{"compound": "PtCoGeSi", "space_group": "P4mm, #99", "method": "PBEsol", "formation enthalpy [eV atom⁻¹]": -0.37}
{"compound": "RhCo", "space_group": "R-3m, #166", "method": "vdW-DF2", "remark": "doubtful: it includes the strain energy of another functional's geometry", "formation enthalpy [eV atom⁻¹]": 0.13}